According to vdW-DF-cx, SrHfPtAs2 [I-4m2] (remark: without LO-TO splitting) has a top zone-centre optical mode of 214 cm-1.
According to PBEsol, LaBiAl2O6 [R3] (+2% biaxial strain in the (0001) plane) (remark: without LO-TO splitting) has a top zone-centre optical mode of 698 cm-1.
According to HSE06, Sb2GaN2As [P3m1] has a mean atomic volume of 18.7 Å^3/atom.
According to HSE06, BaFe2Si2N [I4/mmm] (remark: doubtful) has a lowest zone-center optical phonon frequency (negative if imaginary) of 123.8 cm-1.
At the TASK level, Rb2InBiI6 [R3] shows a direction-averaged hole mass m_h (harmonic mean) of 0.146 m_0.
According to PET-MAD-S 1.6 (machine-learned potential), InGaSc2N4 [R3m] has a heat of formation of -1.08 eV/atom.
At the PBEsol+D3(BJ) level, sodium zinc arsenate (NaZnAsO4) [I-4] shows an orientationally averaged electronic relative permittivity ε_r,∞ of 2.915, a static refractive index n(0) averaged over directions of 1.707 and a birefringence (n_e − n_o) of 0.024.
According to r²SCAN, TiIrCu [I4mm] (on the lattice of TiNiCu) has an average distance from each atom to its closest neighbor of 2.547 Å and an average of the 10 shortest interatomic distances from the Ir site of 2.571 Å.